one H2O molecule on freestanding O-doped porous monolayer h-BN (one N and the three adjacent atoms removed, O substituting for the 6 rim atoms), activated complex for permeation by r2SCAN+rVV10 -> d(COM–sheet mid-plane) 0.01 Å, lateral dist. from CoM to defect center 0.03 Å, acute angle between the line from the molecule's O to the mean of its H and the sheet's normal 89 degrees, net charge of the molecule from Bader analysis -0.03 e, shortest contact distance d_min from H in the molecule to O in the sheet 1.86 Å, shortest distance from the molecule's O to the sheet's O 2.53 Å
one H2O molecule on free-standing single-layer graphene with one O-substituted nanopore (six C atoms of one ring removed, 6 edge C → O), activated complex for permeation by r2SCAN+rVV10 -> d(COM–sheet mid-plane) 0.00 Å, lateral dist. from CoM to defect center 0.05 Å, acute angle between the line from the molecule's O to the mean of its H and the sheet's normal 90 degrees, net charge of the molecule from Bader analysis -0.02 e, shortest contact distance d_min from H in the molecule to O in the sheet 1.93 Å, longest O-H bond length in the molecule 0.963 Å
HCl/SiO2 (single molecule on a pristine free-standing hexagonal bilayer), in its well within the opening by r2SCAN+rVV10 -> d(COM–sheet mid-plane) 0.03 Å, acute angle between the line from the molecule's Cl to its H and the sheet's normal 0 degrees, net charge of the molecule from Bader analysis 0.01 e, shortest contact distance d_min from H in the molecule to O in the sheet 2.74 Å, shortest contact distance d_min from Cl in the molecule to Si in the sheet 3.45 Å, Cl-H bond length in the molecule 1.287 Å